Cr transport along the Σ7 symmetric tilt grain boundary of fcc Au (boundary plane (321), tilt axis [1̄11]) / DFT-PBEsol (remark: the same calculation in r2SCAN missed its lab check) / energy of substitutional Cr relative to the lowest-energy Cr configuration there: 0.00 eV / energy of the Cr_Au–v_Au pair above the most favourable Cr configuration there: 0.35 eV / ΔE of the Cr interstitial or interstitialcy vs. the most stable Cr configuration there: 0.76 eV